Q: What does r²SCAN give for the H–O complex (Hᵢ–Oᵢ) in alpha-quartz silica (charge +1, C1 symmetry, local vibrational mode: the 2nd highest of 3, a bend or wag of H across its bond to O)?
A: The harmonic ¹⁶O → ¹⁸O isotope shift for the defect O atom is -2.8 cm⁻¹ and the Δω_harm (¹⁶O → ¹⁸O, one O at 1.46 Å from the defect O) is -1.7 cm⁻¹.

Task: estimate the r²SCAN result for the C–N complex (Cᵢ–Nᵢ) in 4H-silicon carbide (4H polytype, charge -1, C1 symmetry, local vibrational mode: the highest of 7, shared by the defect's N and C).
Answer: harmonic ¹⁴N → ¹⁵N isotope shift for the defect N atom -16.8 cm⁻¹ and harmonic vibrational frequency shift on substituting ¹³C for the defect's ¹²C -11.3 cm⁻¹

Task: estimate the r²SCAN result for the As–C complex (As_Si–Cᵢ) in diamond cubic silicon (#227) (charge -1, Cs symmetry, local vibrational mode: the highest of 2).
Answer: harmonic vibrational frequency shift on substituting ¹³C for the defect's ¹²C -31.6 cm⁻¹

Q: What does r²SCAN give for the Ba–H complex (Ba_Hf–Hᵢ) in monoclinic hafnia (charge -3, C1 symmetry, local vibrational mode: the highest of 3) (remark: may depend on the cell's size and k-points)?
A: The harmonic frequency shift on replacing the defect's hydrogen with deuterium is -374.6 cm⁻¹ and the harmonic isotopic frequency ratio ω_H/ωD (D substituted for the H atom of the defect) is 1.390.

Q: What does r²SCAN give for the C–Sr complex (C_O–Sr_Hf) in HZO (HfZrO₄) (#7) (polar orthorhombic phase, Hf and Zr in alternate (001) planes, charge +4, at a 3-fold site of O, C1 symmetry, local vibrational mode: the 4th highest of 5) (remark: its lab check passed, but had no case like this; the structure changed as it relaxed)?
A: The harmonic vibrational frequency shift on substituting ¹³C for the defect's ¹²C is -22.8 cm⁻¹.

Q: What does r²SCAN give for a N interstitial (Nᵢ) in IGZO (InGaZnO₄) (#10) (Ga and Zn ordered in rows, charge +2, C1 symmetry, local vibrational mode: the 3rd highest of 3 found about its light atoms, mostly of atoms other than the defect's N) (remark: its lab check passed, but had no case like this; further local modes may be missing)?
A: The harmonic ¹⁴N → ¹⁵N isotope shift for the defect N atom is -1.1 cm⁻¹.

Q: What does r²SCAN give for the B–Zn complex (B_Ga–Zn_Ga) in wurtzite gallium nitride (#186) (charge -1, C1 symmetry, local vibrational mode: the highest of 8)?
A: The ¹¹B→¹⁰B isotope shift of the harmonic frequency for the defect's B atom is 20.3 cm⁻¹ and the ν_harm(¹⁵N) − ν_harm(¹⁴N) for substitution of one N at a distance of 1.60 Å from the defect B is -3.3 cm⁻¹.